{"compound": "cubic WSi2O7", "space_group": "Pa-3", "method": "DFT-HSE06", "calculated energy band gap [eV]": 4.62}
{"compound": "Be2SiS4", "space_group": "P21", "method": "DFT-HSE06", "calculated energy band gap [eV]": 3.53}
{"compound": "orthorhombic FeGeSi", "space_group": "Cmce", "method": "DFT-HSE06", "calculated energy band gap [eV]": 1.20}
{"compound": "trigonal ordered ZnZr0.75Ti0.25N2", "space_group": "P3m1", "method": "DFT-r2SCAN", "calculated energy band gap [eV]": 1.97}
{"compound": "orthorhombic Ba2GeO3(TeO3)", "space_group": "P2_12_12_1", "method": "DFT-HSE06", "calculated energy band gap [eV]": 3.96}
{"compound": "orthorhombic ordered CdSb0.5As0.5", "space_group": "Pca2_1", "method": "DFT-HSE06", "calculated energy band gap [eV]": 0.59}
{"compound": "LiAlSi2N4", "space_group": "Pc", "method": "DFT-HSE06", "calculated energy band gap [eV]": 5.99}
{"compound": "cubic NaTlSe", "space_group": "F-43m", "method": "DD-r2SCANH with spin-orbit coupling", "calculated energy band gap [eV]": 1.44}
{"compound": "tetragonal MgInAlSnSb4", "space_group": "I-4", "method": "DFT-HSE06", "calculated energy band gap [eV]": 1.07}
{"compound": "rhombohedral CoSc3O6", "space_group": "R-3", "method": "evGW0", "calculated energy band gap [eV]": 3.84}
{"compound": "rhombohedral Cu3GeTa3O11", "space_group": "R-3c", "method": "r2SCAN+U", "calculated energy band gap [eV]": 2.43}
{"compound": "tetragonal BeCdSn2P4", "space_group": "I-4", "method": "DFT-HSE06", "calculated energy band gap [eV]": 1.61}
{"compound": "CsNiF3", "space_group": "Pm-3m", "method": "DFT-HSE06", "calculated energy band gap [eV]": 5.84}
{"compound": "rhombohedral NaBiTeSe", "space_group": "R3m", "method": "HSE06+D3", "calculated energy band gap [eV]": 1.80}
{"compound": "tetragonal SBT", "method": "G0W0 with spin-orbit coupling", "calculated energy band gap [eV]": 3.19, "lab value": "SrBi2Ta2O9 (Cmc21): band gap 3.94 eV (photoconductivity)"}
{"compound": "monoclinic YIn11N12", "space_group": "Cm", "system": "start: r²SCAN", "method": "GW (G0W0 from r2SCAN)", "calculated energy band gap [eV]": 0.86}